Computed values

Crystal	Symmetry	Case	Functional	Remark	Result
wurtzite boron monoarsenide	-	-	r2SCAN	-	magnetic moment 0.00 μB/atom
orthorhombic PtGaGe	Pnma	-	r2SCAN	-	formation energy -0.27 eV/atom
monoclinic CuScSe2	C2/m	-	r2SCAN	-	formation energy -1.29 eV/atom
4H-SiC crystal grown in hydrogen (10^0 bar, 1200 °C, anion share 1) with Ga incorporated at 10^17 cm⁻³	-	-	VASP (PBEsol with hybrid band edges)	hydrogen from H2 or its compound with the anion, whichever gives it the lower chemical potential	log10 of the holes per cm³ 14.42; acceptor level 0.454 eV; supersaturation -0.0796 eV
500 °C-annealed ZnS with a ZnSe content of 15% and sodium doping of 10^17 cm⁻³ (growth conditions: 1000 °C, anion share 1, 10^−1 bar hydrogen)	-	-	our DFT code (r2SCAN)	hydrogen from H2 or its compound with the anion, whichever gives it the lower chemical potential; in holes, at the solubility limit	log10 of the doping limit per cm³ 17.77
cubic AlH3 (aluminum trihydride)	Fd-3m	Mg-on-Al substitution (Mg_{Al})	the study of a defect (r2SCAN, against HSE06's band edges)	-	defect's formation energy in mid-gap, under the growth that favours it 1.07 eV
NaMgAlF6	Imma	-	r2SCAN	-	calculated band gap 7.29 eV
tetragonal ZrSiTe (zirconium silicon telluride)	I4/mmm	(001) surface plane	r2SCAN	-	work function 4.86 eV
orthorhombic LaNiSn	Pnma	(101) surface plane, NSP calculation	r2SCAN	-	surface energy 0.82 J/m2
EuSiF6	R-3m	-	PBEsol	-	energy to lift an f electron into the empty bands, in the Hubbard-I limit 4.6 eV
tetragonal LiNi2P2	I4/mmm	(101) surface plane, NSP calculation	PBE	-	surface energy 0.82 J/m2
HoPdGe	Imm2	(031) surface	r2SCAN	-	surface energy 1.23 J/m2
TiTc	Pm-3m	-	PBE	-	magnetic moment 0.00 μB/atom
cubic NaCaP	F-43m	-	r2SCAN+rVV10	-	formation energy -0.99 eV/atom
Si: silicon with 1 C and 1 P added, and 3 Si removed, in charge state +1, structure de65fd	-	-	r2SCAN	-	energy from the start -0.66 eV
rhombohedral PbP2O7	R-3	-	r2SCAN+rVV10	-	formation energy -1.97 eV/atom